Calculated properties

According to r²SCAN, Cs2PtS2 (Immm) (remark: doubtful) has an electron effective mass of 1.26 m_e.
According to r²SCAN, AuGaSnS4 (I-4) has an electron effective mass of 0.19 m_e.
According to GLLB-SC, SrCa2PbTeSe3 (Pm) has an electron effective mass of 0.35 m_e.
According to WC, LaYPd2O5 (Pm) has an electron effective mass of 1.26 m_e.
At the r²SCAN level, LiLa2NbO6 (P21/c) shows an electron effective mass of 2.13 m_e.
At the GFN1-xTB (tight binding) level, B5N3PAs (Imm2) shows an electron effective mass of 0.87 m_e.
According to mBJ, SrCa3S4 (Cmmm) (remark: doubtful) has an electron effective mass of 0.51 m_e.
According to MS1, Sr2CN2O (R-3m) (remark: doubtful) has an electron effective mass of 0.54 m_e.
At the HSE06 level, Sn2Pb2STe2Se (Pm) (remark: doubtful) shows an electron effective mass of 0.21 m_e.
At the HISS+SOC level, Sc4GaN5 (I4/m) (remark: doubtful) shows an electron effective mass of 0.35 m_e.
At the mBJ level, KCdSb (P63/mmc) shows an electron effective mass of 0.08 m_e.
According to PBEsol, Cs4Li4PoTe3 (I4mm) has an electron effective mass of 0.22 m_e.
According to HSE06, Ba2Zn2OSe2F2 (I4/mmm) has an electron effective mass of 0.34 m_e.
At the BEEF-vdW level, CsKCu2Cd2S4 (Cmm2) shows an electron effective mass of 0.37 m_e.
According to r2SCAN+D3(BJ)-ATM, Cu2CdSiSe4 (I-42m) has an electron effective mass of 0.11 m_e.
According to PBEsol, GaAl2As2Sb (I-4m2) has an electron effective mass of 0.07 m_e.
At the SOGGA11 level, Tl3TaTe4 (I-43m) shows an electron effective mass of 1.88 m_e.
At the PBEsol level, Sc4InAlN6 (C2/m) shows an electron effective mass of 0.40 m_e.
According to PBEsol, KLi2Sb (R-3m) has an electron effective mass of 0.19 m_e.
At the LDA level, CuAl3As2Se2 (P-4m2) shows an electron effective mass of 0.13 m_e.
According to PBEsol, YInF4 (C2/c) has an electron effective mass of 0.56 m_e.
According to rev-vdW-DF2, CsBaIrH6 (F-43m) has an electron effective mass of 1.06 m_e.
According to PBEsol+SOC, SbScO3 (R3m) has an electron effective mass of 0.60 m_e.
At the optB88-vdW level, YIn2ScO6 (P1) shows an electron effective mass of 0.36 m_e.